Computed values

Within DFT-PBEsol, monoclinic Sc4SiO8 in C2/m (at 1.5 gigapascals) is found to have an electron band mass of 2.30 m₀.
cubic HfNiSi in F-43m ((001) plane strained biaxially by +1.5%) was studied in DFT-PBE (remark: doubtful), where its electron band mass equals 0.74 m₀.
Se in P3121 (+1.5% biaxial strain in the (0001) plane, other dimensions held) was studied in PBE+D3(BJ), where its electron band mass equals 0.11 m₀.
trigonal Mg3CdZn2Te6 in P3m1 was studied in MS2, where its electron band mass equals 0.13 m₀.